DFT results

Ca₁₂Fe₈HfZr₇Si₄O₄₈ (P1̄) by r²SCAN+U → enthalpy of formation -3.13 eV per atom
PbCu₁₆Cd₇Si₈Se₂₄S₈ (Cm) by r²SCANh → enthalpy of formation -0.55 eV per atom
Mg₂In₂Se₅ (P3̄m1) by HSE06+D3 → V/N 24.5 Å^3/atom
Fe₂Ga₃ (P3̄m1) by PBEsol → magnetization M 0.00 μB/atom
CaZn₇Sn₈As₁₆ (I4̄) by HSEsol → V/N 25.5 Å^3/atom
Sn₂(BF₄)F₃ (P2₁/c) by r²SCAN+rVV10 → bulk modulus 19 GPa
Ag₂CdGeSe₄ (I4̄) by r²SCAN → enthalpy of formation -0.38 eV per atom
NdB (Cmcm) by r²SCAN+D4 → density 6.25 g/cm³, energy relative to competing phases 24 meV per atom, total density of states (TDOS) at E_F 0.71 per eV per atom
Ga₇Al₈BiSb₁₆ (P1) by r²SCAN, harmonic → lowest zone-center optical phonon frequency from r2SCAN (imaginary modes shown as negative) 38 cm-1, maximum Γ-point phonon frequency ω_max (r²SCAN, no non-analytic term correction) 318 cm-1, ω_min at cell-doubling q-points (r2SCAN, negative if imaginary) 30 cm-1, r2SCAN imaginary soft-mode frequency (most negative value, 0 if none) 0 cm-1, highest r2SCAN phonon frequency 324 cm-1, r²SCAN mean phonon frequency 165 cm-1
KNaNdNbO5 (P4/nmm) by r²SCAN+rVV10 → enthalpy of formation -2.94 eV per atom
TbNi2B2C (I4/mmm), (213) surface, no spin by r²SCAN → work function 3.69 eV
Tl₂Cu₂S₃ (Pnma), (001) slab by r²SCAN (remark: may be polar) → surface energy 0.26 J m⁻²
TaRe₂B (Cmcm) by r²SCAN → rigidity modulus 191 GPa, elastic modulus 482 GPa
Zr₃Pd₁₂Zn (P4/mmm) by r²SCAN → V/N 15.7 Å^3/atom
Ca₆SnO₈ (Fm3̄m) by HSE06 → enthalpy of formation -2.78 eV per atom
Rh2VSn (I4/mmm) by r²SCAN → magnetization M 0.00 μB/atom
ZnTaO₄ (P1̄) by HSE06 → computed E_g (direct) 4.55 eV
ordered Mg₀.₁₂₅Zn₀.₈₇₅O (Cm), O-site vacancy (VO) by the study of a defect (r²SCAN, against HSE06's band edges) → ΔH_f of the defect at E_F = E_VBM + E_g/2 in its most favorable growth limit 0.39 eV
Lu3Fe2Ge7 (Cmmm) by r²SCAN → magnetization M 0.00 μB/atom
Mn₆Fe₇ (P1̄), (212̄) slab by r²SCAN → work function 4.37 eV
Cd2SeS (I-42d) by r²SCAN → enthalpy of formation -0.79 eV per atom
Ho₅Tl₄ (P6₃/mcm), (101̄1) slab by PBEsol → surface energy 1.12 J m⁻²
Ni4Al (I4/m), (001) surface by r²SCAN → surface energy 2.45 J m⁻²
orthorhombic nickel arsenate by r²SCAN+U → computed E_g (direct) 3.12 eV, computed E_g (with SOC) 3.00 eV
NaSrYWO₆ (F4̄3m), (311) slab by r²SCAN (remark: perhaps lowered by a distortion) → surface energy 1.23 J m⁻²
BaIrAs (P2₁3), (110) slab by r²SCAN+rVV10 → surface energy 1.06 J m⁻²
Mo₃Al₈ (C2/m), neutral Mo-site vacancy (VMo) by r²SCAN → vacancy-induced Δμ_tot 0.00 Bohr magnetons
LaNiSi₂ (Cmcm), (100) slab, nonmagnetic calculation by r²SCAN → surface energy 1.47 J m⁻²
In₂VTe₄ (P3̄m1) by r²SCAN+rVV10 → bulk modulus 29 GPa
Sr2CrWO6 (C2/m) by r²SCANh → density 7.05 g/cm³, energy relative to competing phases 34 meV per atom
KCu2NbSe4 (Ama2) by r²SCAN+rVV10 → density 4.72 g/cm³, energy relative to competing phases -3 meV per atom, cohesive energy (E_coh) 4.17 eV per atom
YScO2 (R-3m) by r²SCAN → elongation of the Wulff polyhedron 1.29, flatness of the Wulff polyhedron 1, Wulff area fraction of the main facet family 75 %, area-weighted mean surface energy from the Wulff construction 0.986 J m⁻², ΔE_f (5 nm particle) -3.018 eV per atom, equilibrium morphology sphericity 0.87